DFT results

We ran r2SCAN+rVV10 on Sr adatom on a free-standing 1H-WS₂ monolayer with a nearest-neighbour S divacancy in the top layer (at the energy maximum along the penetration reaction coordinate) and found that its deformation energy of the sheet is 7.65 eV.
We ran r2SCAN+rVV10 on one hafnium atom on free-standing monolayer 1H-MoSe₂ with a vacancy of one molybdenum and all its six selenium neighbours (at the energy maximum along the penetration reaction coordinate) and found that its deformation energy of the sheet is 1.84 eV.
When single Pb atom on freestanding monolayer 1H-TaS₂ with an O_S substitutional defect in the upper face (at the energy maximum along the penetration reaction coordinate) is calculated with rev-vdW-DF2, the deformation energy of the sheet is 5.96 eV.
We ran r2SCAN+rVV10 on one Mn atom on free-standing monolayer 1H-MoSe2 with two neighbouring empty Se columns (at the transition state for passing through) (remark: the path didn't fully converge) and found that its deformation energy of the sheet is 1.09 eV.
We ran r2SCAN+rVV10 on Ca adatom on a free-standing 1H-WS₂ monolayer with a nearest-neighbour S divacancy in the top layer (at the energy maximum along the penetration reaction coordinate) and found that its deformation energy of the sheet is 7.11 eV.
We ran r2SCAN+rVV10 on one Xe atom on free-standing graphene with a V_6 pore formed by removing one hexagonal ring (transition-state structure for through-plane transport) and found that its deformation energy of the sheet is 0.01 eV, its net spin moment is 0.00 μB, its size of the largest atomic moment that opposes the main one (in its PAW sphere) is 0.57 μB and its size of the largest atomic moment (in its PAW sphere) is 0.57 μB.
When a single Ar atom on free-standing single-layer 1H-MoSe₂ with a monovacancy in the upper Se plane (transition-state structure for through-plane transport) is calculated with r2SCAN+rVV10 (remark: bonds of the sheet break open; new bonds form within the sheet), the deformation energy of the sheet is 5.95 eV, the net spin moment is 0.00 μB, the size of the largest atomic moment that opposes the main one (in its PAW sphere) is 0.83 μB and the size of the largest atomic moment (in its PAW sphere) is 0.83 μB.
When one Sr atom on free-standing monolayer 1H-MoS2 with a 21.8° tilt boundary of pentagons and heptagons, with S-S bonds (at the transition state for passing through) is calculated with r2SCAN+rVV10, the deformation energy of the sheet is 4.24 eV.